Simulation summary

splitting of a free RhOF$_{2}$ molecule into neutral RhF$_{2}$ and O fragments by PBE0-D3(BJ)//ωB97X-D3(BJ) (remark: not checked against measurements) → 0 K bond dissociation energy 3.02 eV